DFT results

PBEsol predicts that Cs₂SnI₆ double perovskite (under uniaxial strain of +2% in the [001] direction, other dimensions fixed) has a calculated band gap of 0.00 eV.
PBE gives rhombohedral In₂Al₂BN₅ (No. 160) a calculated minimum direct band gap of 0.356 eV.
r2SCAN gives Hf4Sn2SiGeO16 (P-4m2) (remark: doubtful: it includes the strain energy of another functional's geometry) a ΔH_f of -2.82 eV per atom.
SevenNet-0+D3(BJ) (machine-learned potential) predicts that HfPtS4 (P2/m) (-3.6% biaxial strain in the (100) plane) has a volume of 18.3 Å3/atom.
LAK predicts that CoPdGe (P4/nmm) (remark: doubtful: it includes the strain energy of another functional's geometry) has a ΔH_f of -0.09 eV per atom.
PBE gives MnCoPtNi9 (P4mm) a net magnetic moment μ of 0.92 μ_B/atom.
PBEsol predicts that rhombohedral B₄AlNSb₄ (No. 160) (remark: without LO-TO splitting) has a top zone-centre optical mode of 839 1/cm.
HSE06 gives Bi2ScIn3N6 (C2) (on the lattice of Y2ScIn3N6) a calculated band gap of 1.01 eV.
WC gives trigonal chromium titanium niobium nitride (CrTiNbN₃) (No. 156) a net magnetic moment μ of 0.37 μ_B/atom.
r2SCAN gives hexagonal YPbPI₂ (No. 187) a hole effective mass (harmonic mean over directions) of 1.023 m_e.
PET-OMAD-S (machine-learned potential) predicts that HfTiN2 (P-6m2) has a ΔH_f of -1.86 eV per atom.
PBE gives rhombohedral scandium nickel iron oxide (Sc₂NiFeO₆) (No. 146) a net magnetic moment μ of 0.20 μ_B/atom.
WC predicts that tetragonal intermetallic LiMg (No. 123) (with the lattice vectors of LiBi) has a N(E) within ~0.2 eV of E_F of 0.432 states/eV per atom and an average v_F of 9.382 10⁵ m/s.
SevenNet-0 (machine-learned potential) predicts that monoclinic barium titanium tin oxide (Ba₄TiSnO₈) (No. 12) has a min. optical phonon freq. at Γ (imag. as negative) of -224.8 1/cm.
PBEsol predicts that GeSiN2O (Cm) (+2.4% uniaxial strain along [001]) has a maximum distance from Si to its first-shell neighbors of 1.747 Å and an average lateral strain of -0.275 %.
PET-MAD-S 1.6 (machine-learned potential) predicts that tetragonal zirconium hafnium oxide (ZrHfO₄) (No. 115) ((001) biaxial strain, ε_∥ = +2%, ε_⊥ = 0) has a min. optical phonon freq. at Γ (imag. as negative) of -43.39 1/cm.
PBEsol gives trigonal Cd₄SeTe₃ (No. 156) ((0001) biaxial strain, ε_∥ = +2%, ε_⊥ = 0) a hole effective mass (harmonic mean over directions) of 0.119 m_e, an energy relative to the unstrained structure of 6.900 meV per atom and an average of the two in-plane principal stresses (tension taken as positive) of 1.803 GPa.
HSE06@PBE gives LiBiI4 (Imma) (-1% biaxial strain in the (001) plane) a calculated minimum direct band gap of 2.685 eV.
r2SCAN predicts that tetragonal tin silicide (SnSi₉) (No. 82) (remark: doubtful) has a m_e* of 0.26 m_e.
PET-OMAD-S (machine-learned potential) predicts that TlBiSe2 (R-3m) (+2.4% biaxial strain in the (0001) plane) has a volume of 29.1 Å3/atom.
PBEsol predicts that monoclinic scandium gallium aluminum nitride (ScGaAl₂N₄) (No. 8) has an average of the 4 shortest interatomic distances from the Sc site of 2.041 Å.
mBJ gives YSc2GaN4 (P4/mmm) a hole effective mass (harmonic mean over directions) of 0.423 m_e.
LAK gives rhombohedral Hf₂Ti₂CN₃ (No. 160) (under biaxial strain of +2% in the (0001) plane) a N(E) within ~0.2 eV of E_F of 0.372 states/eV per atom.
r2SCAN predicts that trigonal intermetallic Fe₈CuNi₃ (No. 164) has a volume of 11.7 Å3/atom.